Simulation summary

According to HSE06 on r²SCAN+rVV10 geometries, a Pca2_1 ZrO<sub>2</sub> (001) slab in vacuum (4 cation layers) (c-axis polarization, per 27 Å² cell: 1 extra OH⁻ on the positive side, 1 extra H⁺ on the negative side) (remark: not checked against measurements; rough, as the bare film leaves this phase) has a H<sub>2</sub>O uptake energy of the bare film, normalised to the number of charge pairs placed on its faces (negative if favourable) of -0.525 eV. According to r²SCAN on r²SCAN+rVV10 geometries, a Pca2_1 Hf<sub>0.5</sub>Zr<sub>0.5</sub>O<sub>2</sub> (101) slab in vacuum (8 cation layers) (polar axis: c, ordering: alternate Hf and Zr planes, adsorbate loading per face: 2 H<sub>2</sub>O per 37 Å²) (remark: the same calculation in r2SCAN+rVV10 missed its lab check; includes the effect of the field from its faces' net charge; it may have no barrier to the lower form; only metastable) has an adsorption energy per H<sub>2</sub>O relative to the bare film (negative if favorable) of -1.700 eV. At the HSE06 on r²SCAN+rVV10 geometries level, a Pca2_1 HfO<sub>2</sub> (011) slab in vacuum (8 cation layers) (polar axis c, in-plane lattice relaxed, with areas as cut, with 1 × (OH⁻ added on the positive face and H⁺ added on the negative face) per 37 Å² cell) (remark: not checked against measurements; rough, as the bare film leaves this phase) shows a H<sub>2</sub>O uptake energy of the bare film, normalised to the number of charge pairs placed on its faces (negative if favourable) of 0.625 eV. At the LDA on r²SCAN+rVV10 geometries level, a free-standing wurtzite (P6_3mc) GaN(0001) slab with 4 cation layers (2×2 in-plane cell, positive termination decorated with F⁻ and negative termination with H⁺, 3 of each per 35 Å²) (remark: not checked against measurements; rough, as the bare film leaves this phase) shows a HF uptake energy of the bare film, normalised to the number of charge pairs placed on its faces (negative if favourable) of -3.274 eV. At the one-shot HSE06 on r²SCAN+rVV10 orbitals and geometries level, a free-standing wurtzite (P6_3mc) AlN(0001) slab with 4 cation layers (2×2 in-plane cell, positive termination decorated with F⁻ and negative termination with H⁺, 3 of each per 33 Å²) (remark: not checked against measurements; rough, as the bare film leaves this phase) shows a HF uptake energy of the bare film, normalised to the number of charge pairs placed on its faces (negative if favourable) of -3.120 eV.